Calculated properties

* AlBAs2 (R3m), +3% uniaxial strain along [0001], other dimensions held: LDA (remark: without LO-TO splitting) highest zone-center phonon 605 cm⁻¹
* vanadium chromium chloride (VCrCl6), isolated sheet, +1% uniaxial strain in its plane, at right angles to a shortest lattice vector, other dimensions held: GGA-PBEsol (remark: doubtful: the cells may differ in a second way, such as a distortion that only some of them made, so their differences needn't come from the stated change) mean distance to the nearest neighbour 2.328 Å, height between the outermost atoms 2.689 Å, shortest distance from Cl to its first shell of neighbours 2.321 Å, longest distance from Cl to its first shell of neighbours 2.388 Å
* mercury zinc tin oxide (HgZnSn2O6) (R3): SevenNet-0 (machine-learned potential) shear modulus (Hill average) 17.55 GPa, Young's modulus (Hill average) 50.21 GPa, elastic constant C11 229.6 GPa, elastic constant C12 128.4 GPa, elastic constant C13 74.92 GPa, elastic constant C33 134.0 GPa
* intermetallic BeAl (P-6m2), at 6 GPa: GGA-PBE volume 12.1 Å³ per atom